First-principles data

* free-standing (100) slab of polar orthorhombic (Pca21) Hf0.5Zr0.5O2 with 6 cation layers, polar axis c, Hf and Zr in alternate planes, 1×2 cell, bare, doped with 1 Ge for Hf per 51 Å² cell, dopants in the middle layers: LDA on r2SCAN+rVV10 geometries (remark: not checked against measurements; includes the doped film's leaving its phase) Ge dopant formation energy with rutile GeO2 as source and monoclinic HfO2 as sink 0.022 eV per Ge